Computed values

When Cd2Sn2HgTe5 (space group P1) is calculated with HSE06 (remark: doubtful: it includes the strain energy of another functional's geometry), the E − E(C2/m ordering) is 0.591 meV/atom.
When SnGeSe2 (space group Pmmm) is calculated with HSE06 (remark: doubtful: it includes the strain energy of another functional's geometry), the E − E(C2/m ordering) is 6.272 meV/atom.
When BaY2Se3 (space group P-3m1) (P-3m1 order) is calculated with r2SCAN (remark: doubtful), the E − E(C2/m ordering) is 20.00 meV/atom.
We ran rev-vdW-DF2 on SnTeS4 (space group P-1) (P-1 order with 50% unlike pairs) and found that its E − E(C2/m ordering) is -5.698 meV/atom.
When V10NbW (space group C2/m) (Immm order) is calculated with PET-MAD-S 1.6 (machine-learned potential), the E − E(C2/m ordering) is -1.313 meV/atom.
When Sr2ZrPbO6 (space group Pmna) is calculated with TPSS (remark: doubtful: it includes the strain energy of another functional's geometry), the E − E(C2/m ordering) is 3.393 meV/atom.
When Li2TaO3 (space group C2/m) (Imm2 order) is calculated with SevenNet-l3i5 (machine-learned potential), the E − E(C2/m ordering) is -8.724 meV/atom.
We ran SevenNet-l3i5 (machine-learned potential) on TaNbCN (space group P21/m) and found that its E − E(C2/m ordering) is -1.389 meV/atom.